r2SCAN run on Mg-In-Al compound Mg5In6Al [Immm] finished: interband imaginary permittivity ε″ at 0.5 eV = 94, interband imaginary permittivity ε″ at 0.75 eV = 41, interband imaginary permittivity ε″ at 1 eV = 43, interband imaginary permittivity ε″ at 1.25 eV = 41, interband imaginary permittivity ε″ at 1.5 eV = 32, interband imaginary permittivity ε″ at 2 eV = 23
r2SCAN run on LaCoRhAs2 (lanthanum cobalt rhodium arsenide) [P4/nmm] finished: interband imaginary permittivity ε″ at 3 eV = 12, interband imaginary permittivity ε″ at 5 eV = 9.6
r2SCAN+rVV10 run on Y5RhTe4 (yttrium rhodium telluride) [I4/mmm] finished: interband imaginary permittivity ε″ at 3 eV = 11, interband imaginary permittivity ε″ at 5 eV = 8.7
r2SCAN run on Mg-Ti-Cu compound MgTiCu2 [Fm-3m] finished: interband imaginary permittivity ε″ at 0.5 eV = 59, interband imaginary permittivity ε″ at 0.75 eV = 47, interband imaginary permittivity ε″ at 1 eV = 34, interband imaginary permittivity ε″ at 1.25 eV = 20, interband imaginary permittivity ε″ at 1.5 eV = 17, interband imaginary permittivity ε″ at 2 eV = 13
r2SCAN run on TaNbAuC (tantalum niobium gold carbide) [R3m] finished: interband imaginary permittivity ε″ at 0.5 eV = 16, interband imaginary permittivity ε″ at 0.75 eV = 26, interband imaginary permittivity ε″ at 1 eV = 25, interband imaginary permittivity ε″ at 1.25 eV = 30, interband imaginary permittivity ε″ at 1.5 eV = 32, interband imaginary permittivity ε″ at 2 eV = 19
r2SCAN run on CaNi4Si4 (calcium nickel silicide) [I4/m] finished: interband imaginary permittivity ε″ at 0.5 eV = 7.6, interband imaginary permittivity ε″ at 0.75 eV = 6.1, interband imaginary permittivity ε″ at 1 eV = 7.5, interband imaginary permittivity ε″ at 1.25 eV = 9.6, interband imaginary permittivity ε″ at 1.5 eV = 14, interband imaginary permittivity ε″ at 2 eV = 22
r2SCAN run on Hf-In compound HfIn [P2/m] finished: interband imaginary permittivity ε″ at 0.5 eV = 53, interband imaginary permittivity ε″ at 0.75 eV = 45, interband imaginary permittivity ε″ at 1 eV = 32, interband imaginary permittivity ε″ at 1.25 eV = 26, interband imaginary permittivity ε″ at 1.5 eV = 22, interband imaginary permittivity ε″ at 2 eV = 20
r2SCAN run on TiN (titanium nitride) [R3m] finished: interband imaginary permittivity ε″ at 0.5 eV = 11, interband imaginary permittivity ε″ at 0.75 eV = 31, interband imaginary permittivity ε″ at 1 eV = 57, interband imaginary permittivity ε″ at 1.25 eV = 41, interband imaginary permittivity ε″ at 1.5 eV = 38, interband imaginary permittivity ε″ at 2 eV = 17
r2SCAN run on Pd3RhTe6 [R3] finished: interband imaginary permittivity ε″ at 0.5 eV = 86, interband imaginary permittivity ε″ at 0.75 eV = 44, interband imaginary permittivity ε″ at 1 eV = 31, interband imaginary permittivity ε″ at 1.25 eV = 23, interband imaginary permittivity ε″ at 1.5 eV = 22, interband imaginary permittivity ε″ at 2 eV = 20
r2SCAN run on La-Sc-Zr compound LaSc2Zr [Pmmm] finished: interband imaginary permittivity ε″ at 0.5 eV = 91, interband imaginary permittivity ε″ at 0.75 eV = 49, interband imaginary permittivity ε″ at 1 eV = 40, interband imaginary permittivity ε″ at 1.25 eV = 33, interband imaginary permittivity ε″ at 1.5 eV = 26, interband imaginary permittivity ε″ at 2 eV = 17
r2SCAN run on La-Ag-Al compound LaAg8Al4 [I4/mmm] finished: interband imaginary permittivity ε″ at 0.5 eV = 70, interband imaginary permittivity ε″ at 0.75 eV = 46, interband imaginary permittivity ε″ at 1 eV = 35, interband imaginary permittivity ε″ at 1.25 eV = 37, interband imaginary permittivity ε″ at 1.5 eV = 28, interband imaginary permittivity ε″ at 2 eV = 16
r2SCAN run on Co-Zn compound Co3Zn2 [R-3m] finished: interband imaginary permittivity ε″ at 0.5 eV = 64, interband imaginary permittivity ε″ at 0.75 eV = 49, interband imaginary permittivity ε″ at 1 eV = 54, interband imaginary permittivity ε″ at 1.25 eV = 45, interband imaginary permittivity ε″ at 1.5 eV = 39, interband imaginary permittivity ε″ at 2 eV = 27
r2SCAN run on V-Cr-Ni-Pt compound VCrNiPt [Pmmm] finished: interband imaginary permittivity ε″ at 3 eV = 24, interband imaginary permittivity ε″ at 5 eV = 6.9
r2SCAN run on Y2AgO2 [I4/mmm] finished: interband imaginary permittivity ε″ at 3 eV = 2.6, interband imaginary permittivity ε″ at 5 eV = 3.1
r2SCAN run on Ba-Mg-Cu-Sn compound Ba2MgCu3Sn4 [P-4m2] finished: interband imaginary permittivity ε″ at 3 eV = 13, interband imaginary permittivity ε″ at 5 eV = 5.9
r2SCAN run on Sc-Hf-Ru-Zn compound ScHfRuZn [P4mm] finished: interband imaginary permittivity ε″ at 3 eV = 12, interband imaginary permittivity ε″ at 5 eV = 11